First-principles data

Crystal & Space group & Theory & Remark & Result \\
\hline
orthorhombic In$_{4}$Pd$_{2}$CaBa & Amm2, #38 & r²SCAN & metallic, and in good metals electrons carry most of the heat & B/G 2.06; P-wave velocity V$_{P}$ 3.49 km s⁻¹; S-wave velocity V$_{S}$ 1.89 km s⁻¹; average sound velocity 2.11 km s⁻¹; T$_{D}$ 216 K; minimum phonon thermal conductivity 0.48 W/m-K \\
cubic InRuCoHf & F$\bar{4}$3m, #216 & r²SCAN & metallic, and in good metals electrons carry most of the heat & B/G 1.71; P-wave velocity V$_{P}$ 4.91 km s⁻¹; S-wave velocity V$_{S}$ 2.81 km s⁻¹; average sound velocity 3.13 km s⁻¹; T$_{D}$ 370 K; minimum phonon thermal conductivity 0.93 W/m-K \\
tetragonal SnRh$_{5}$La$_{2}$B$_{2}$ & P4/mbm, #127 & r²SCAN & - & V$_{zz}$(B) -0.44 ×10²¹ V/m²; electric field gradient asymmetry η at the boron nucleus 0.84; B quadrupolar coupling magnitude 0.428 MHz; frequency of the uppermost B NQR line 0.238 MHz \\
Ti3MoC3 & Cmcm & r²SCAN & - & volume per atom 11 Å3/atom \\
monoclinic Cm$_{5}$O$_{4}$(SeO$_{3}$)$_{2}$Br$_{3}$ & C2/m, #12 & r²SCAN & - & energy above the hull (EAH) 0.0 meV per atom; atomization energy per atom 5.40 eV per atom; crystal density 8.26 g/cm^3; M$_{tot}$ 0.00 μB per formula unit; ΔH$_{f}$ (incl. SOC) -2.560 eV per atom \\
triclinic C$_{6}$H$_{12}$N$_{2}$O$_{2}$S & P$\bar{1}$, #2 & r2SCAN+rVV10 shifted to the HSE06 gap & - & refractive index in the long-wavelength limit 1.72; ε$_{∞}$ 2.94; 589 nm refractive index 1.74; birefringence in the long-wavelength limit 0.177; Δn(589 nm) 0.201; ν$_{d}$ 36 \\
rhabdophane-type SmPO$_{4}$ & P6$_{4}$22, #181 & r²SCAN & - & B/G 1.90; P-wave velocity V$_{P}$ 6.46 km s⁻¹; S-wave velocity V$_{S}$ 3.59 km s⁻¹; average sound velocity 4.00 km s⁻¹; T$_{D}$ 483 K; minimum phonon thermal conductivity 1.2 W/m-K \\
HoMo6S8 & R-3 & r²SCAN & - & elastic constant C$_{15}$ 4.9 GPa \\
Y2RhGa3 & P63/mmc & r²SCAN & - & saturation magnetisation μ_0M_s 0.039 T; degree of spin polarisation at the Fermi energy 28 % \\
monoclinic Mg$_{5}$Sc & C2/m, #12 & r²SCAN & - & free-carrier plasma frequency 4.59 eV; RMS Fermi velocity 5.93 ×10⁵ m/s; electrical resistivity times electron MFP 14.7 ×10⁻¹⁶ Ω m²; ħω_p,min 4.10 eV; maximum Drude plasma frequency 4.96 eV; ρ × λ (best axis) 12.7 ×10⁻¹⁶ Ω m² \\
tetragonal SnMgTl$_{2}$Se$_{4}$ & I$\bar{4}$2m, #121 & r2SCAN+rVV10 shifted to the HSE06 gap & - & computed absorption onset relative to the band gap 1.15 eV; photon energy hν at the 10 per micron onset of direct absorption 2.62 eV; direct optical absorption coefficient α at λ = 589 nm 0.63 per μm; ideal PCE at 0.5 μm absorber thickness (direct transitions only) 9.1 % \\
orthorhombic ZnLi$_{2}$I$_{3}$Br & Pmn2$_{1}$, #31 & r2SCAN+rVV10 & - & Zn 3d orbital occupancy per atom 10; occupied Zn 3d band center relative to the valence band maximum -5.83 eV; I 5p orbital occupancy per atom 5.6; occupied I 5p band center relative to the valence band maximum -1.14 eV; Br 4p orbital occupancy per atom 5.7; occupied Br 4p band center relative to the valence band maximum -1.91 eV \\
monoclinic C$_{22}$H$_{18}$Cl$_{4}$O$_{4}$ & C2/m, #12 & r2SCAN+rVV10 & - & Cl 3p orbital occupancy per atom 5.0; occupied Cl 3p band center relative to the valence band maximum -4.20 eV \\
tetragonal CaSr$_{3}$S$_{4}$ & P4/mmm, #123 & r2SCAN+rVV10 shifted to the HSE06 gap & - & photon energy hν at the 1 per micron onset of direct absorption 3.90 eV; computed absorption onset relative to the band gap 0.49 eV; photon energy hν at the 10 per micron onset of direct absorption 4.10 eV; direct optical absorption coefficient α at λ = 589 nm 0.00 per μm; ideal PCE at 0.5 μm absorber thickness (direct transitions only) 0.1 % \\
hexagonal SnZnMn$_{4}$C$_{2}$ & P$\bar{6}$m2, #187 & r²SCAN & - & ⟨q$_{Bader}$⟩(Mn) 0.87 e; ⟨q$_{Bader}$⟩(Zn) -0.27 e; ⟨q$_{Bader}$⟩(Sn) -0.34 e; ⟨q$_{Bader}$⟩(C) -1.42 e \\
Zr2Rh3Zn2 & C2/m & r²SCAN & - & mean Bader atomic volume of zirconium 13.2 Å3; mean Bader atomic volume of rhodium 19.8 Å3; mean Bader atomic volume of zinc 14.2 Å3 \\
La4SnTe2S & Imma & r2SCAN+rVV10 & - & ρ × λ (worst axis) 32.6 ×10⁻¹⁶ Ω m² \\
rhombohedral In$_{2}$BaSb$_{2}$ & R$\bar{3}$m, #166 & r2SCAN+rVV10 & - & L* (CIELAB colour) 73; CIELAB a* 0.00; color parameter b* -3; C*$_{ab}$ 3 \\
orthorhombic Zn$_{3}$Ag$_{2}$Mg & Fmmm, #69 & r²SCAN & - & unscreened Drude ħω_p 7.00 eV; minimum unscreened ħω_p over polarizations 6.19 eV; position of the lowest plasmon resonance 11.02 eV; plasmonic FOM (−Re ε/Im ε) at 633 nm 0.64; solar absorptance α$_{s}$ (opaque) 25 %; visible transmittance T$_{vis}$ at a film thickness of 10 nm 15 % \\
orthorhombic SiOF$_{2}$ & Pbcm, #57 & r2SCAN+rVV10 & - & Si–F nearest-neighbor distance 1.57 angstrom; Si–O nearest-neighbor distance 1.60 angstrom \\
monoclinic Cu$_{8}$Rb$_{3}$S$_{6}$ & C2/m, #12 & r²SCAN & - & ε′(633 nm) 6.9; absorptive part ε$_{2}$ of the complex permittivity for 633 nm light 1.6 \\
orthorhombic Nb$_{2}$TaSb & Ama2, #40 & r²SCAN & metallic, and in good metals electrons carry most of the heat & B/G 2.08; P-wave velocity V$_{P}$ 5.27 km s⁻¹; S-wave velocity V$_{S}$ 2.86 km s⁻¹; average sound velocity 3.19 km s⁻¹; T$_{D}$ 360 K; minimum phonon thermal conductivity 0.88 W/m-K \\
triclinic SnFeF$_{4}$ & P$\bar{1}$, #2 & r2SCAN+U & - & critical temperature for antiferromagnetic order 27 K; magnetic ordering temperature in the mean-field approximation 47 K; Curie–Weiss temperature -48 K; magnon bandwidth 6.1 meV; maximum magnon velocity 2.5 km s⁻¹; minimum spin-wave velocity 1.0 km s⁻¹ \\
orthorhombic Ir$_{2}$B & Fdd2, #43 & r²SCAN & - & computed band gap in the presence of spin-orbit coupling 0.00 eV \\
monoclinic NpBi$_{2}$Rb$_{2}$S$_{6}$ & C2/m, #12 & r2SCAN+rVV10 & - & ⟨q$_{Bader}$⟩(Rb) 0.82 e; ⟨q$_{Bader}$⟩(Bi) 1.38 e; ⟨q$_{Bader}$⟩(Np) 2.04 e; ⟨q$_{Bader}$⟩(S) -1.07 e \\
tetragonal Ga$_{4}$InAg$_{3}$Ca$_{2}$ & P$\bar{4}$m2, #115 & r²SCAN & - & shear modulus μ 21.3 GPa; Young's modulus 57.7 GPa; negative ratio of transverse to axial strain 0.35; crystal density 6.28 g/cm^3; bulk modulus −V(∂P/∂V) 64.2 GPa; universal anisotropy factor A$_{U}$ 0.16 \\
cubic Au$_{4}$Mg$_{4}$Ba$_{3}$ & I$\bar{4}$3m, #217 & r²SCAN & - & ε$_{2}$ at 3 eV excluding the intraband (Drude) term 3.5; ε$_{2}$ at 5 eV excluding the intraband (Drude) term 5.0 \\
orthorhombic PtPdLa & Imma, #74 & r²SCAN & - & ⟨q$_{Bader}$⟩(La) 1.46 e; ⟨q$_{Bader}$⟩(Pd) -0.53 e; ⟨q$_{Bader}$⟩(Pt) -0.94 e \\
orthorhombic AlPd$_{8}$Ge$_{2}$ & Immm, #71 & r²SCAN & - & mean Bader atomic volume of palladium 16.6 Å3; mean Bader atomic volume of aluminum 6.8 Å3; mean Bader atomic volume of germanium 12.8 Å3 \\
orthorhombic GaRh$_{6}$Ni$_{5}$ & Immm, #71 & r²SCAN & - & Ni–Rh nearest-neighbor distance 2.52 angstrom; Rh–Ga nearest-neighbor distance 2.60 angstrom \\
monoclinic PaNdSe$_{4}$ & C2/m, #12 & r2SCAN+rVV10 & - & electron mass parallel to the b-axis 2.6 m₀; electron effective mass along c 3.8 m₀ \\
tetragonal In$_{2}$MnCsBr$_{5}$ & I4/mcm, #140 & r2SCAN+U+rVV10 & - & mean Mn spin moment together with the spin it induces in its surroundings 5 μB \\